Simulation summary

We ran one-shot HSE06 on r2SCAN+rVV10 orbitals and geometries on a vacuum-separated Hf0.5Zr0.5O2 (100) slab containing 2 cation planes and constructed from the antipolar orthorhombic structure (space group Pbca) (indexed on a 10.0 × 5.2 × 5.1 Å cell, Hf and Zr in alternate planes, bare) (remark: not checked against measurements; it may have no barrier to the lower form; only metastable) and found that its E_surf (mean of both faces) is 1.68 J m⁻² and its E_rel (reference: bulk monoclinic P21/c) is 1443.8 meV per cation.